DFT results

OH⁻ attack on cluster-modeled low-k organosilicate (Si(CH₃)F₂-OSiH₃) in water with Si-O bond rupture, 3 extra explicit H2O, [etchant] = 1 M, associative pathway
functional: r2SCAN-D4/SMD//B3LYP-D4
remark: this method missed its lab check
Δ‡G at 25 °C (greatest increase from the reactants or any preceding local minimum): 40.5 kJ mol⁻¹
decadic logarithm of the Eyring–Polanyi rate per bond in s⁻¹ at 25 °C with etchant at 1 mol dm⁻³: 5.7

aqueous cleavage of the Sn-O bond of Sn(OH)3-OGa(OH)2(H2O) (a cluster model of an oxide of In, Ga, Zn or Sn, such as IGZO or ITO) by acid hydrolysis with H3O⁺, microsolvated by 3 additional H2O, c(etchant) = 1 mol/L, bond hydrolysis
functional: PBE0-D3(BJ)/SMD//B3LYP-D4
remark: this method missed its lab check; the metal has fewer neighbors than in many solids, so may react far more easily than its film; the metal may hold too few waters; ωB97M-V's barriers on metals are below measured ones; forms with a further bridge, which can be much lower, were left out
Δ‡G at 25 °C (greatest increase from the reactants or any preceding local minimum): 44.7 kJ mol⁻¹
decadic logarithm of the Eyring–Polanyi rate per bond in s⁻¹ at 25 °C with etchant at 1 mol dm⁻³: 5.0

the aqueous cleavage of the Si-Si bond of SiH(OH)2-SiH3 (a cluster model of silicon) by water (helped by NH3), 3 further explicit waters, etchant at 1 mol/L, an alternative to the lowest path found, associative path
functional: LC-ωPBE-D3(BJ)/SMD//B3LYP-D4
remark: this method missed its lab check
Δ‡G at 25 °C (greatest increase from the reactants or any preceding local minimum): 62.8 kJ mol⁻¹

the aqueous cleavage of the Si-N bond of SiF3-N(SiH3)2 (a cluster model of silicon nitride) by acetic acid, 3 further explicit waters, etchant at 1 mol/L, associative path
functional: LC-ωPBE-D3(BJ)/SMD//B3LYP-D4
remark: this method missed its lab check; another of the molecules may react from a side branch more easily; ωB97M-V's Si-N barriers are far below those from measured etch rates
Δ‡G at 25 °C (greatest increase from the reactants or any preceding local minimum): 40.4 kJ mol⁻¹
decadic logarithm of the Eyring–Polanyi rate per bond in s⁻¹ at 25 °C with etchant at 1 mol dm⁻³: 5.7